First-principles data

1. In-Ga-Zn oxide (amorphous, 4:1:1 metal atomic ratio), O atom (neighbours Ga at 1.80 Å (which has 4 O), In at 2.08 Å (5 O), In at 2.11 Å (6 O)), pristine, quenched model 5, 1 eV broadening, energies calibrated against the measured ZnO peak: r2SCAN with a full core hole (remark: such values missed their lab check; a learned potential made the glass) E$_{onset}$ (O K-edge, σ = 0.25 Mb) 532.13 eV, O K-edge absorption centroid position in the 528–548 eV window 538.40 eV, O K-edge XAS peak position (1st of 2 peaks) 534.1 eV, position of the 2nd of 2 oxygen K-edge absorption peaks 539.2 eV
2. In-Ga-Zn oxide (amorphous, 1:3:6 metal atomic ratio), O atom (neighbours Ga at 1.86 Å (which has 4 O), Ga at 1.90 Å (4 O), Zn at 2.05 Å (4 O), Zn at 2.10 Å (4 O)), pristine, quenched model 8, 1 eV broadening, energies calibrated against the measured ZnO peak: LAK with a full core hole on r2SCAN geometries (remark: such values missed their lab check; a learned potential made the glass) E$_{onset}$ (O K-edge, σ = 0.25 Mb) 533.45 eV, O K-edge absorption centroid position in the 528–548 eV window 538.52 eV, O K-edge XAS peak position (1st of 3 peaks) 535.4 eV, position of the 2nd of 3 oxygen K-edge absorption peaks 537.7 eV, E$_{peak}$ (O K-edge absorption, peak 3 of 3) 546.5 eV